## Li4Ni5Co3O16 (Cm)
r2SCAN+U results
E_form: -1.3 eV/atom

## Sr16Co7Nb8SbO48 (C2/m)
r2SCAN+U results
E_form: -2.8 eV/atom

## ScCoGe (Pnma)
r2SCAN results
E_form: -0.7 eV/atom

## IrB26N27 (Cm)
r2SCAN+rVV10 results
E_form: -1.3 eV/atom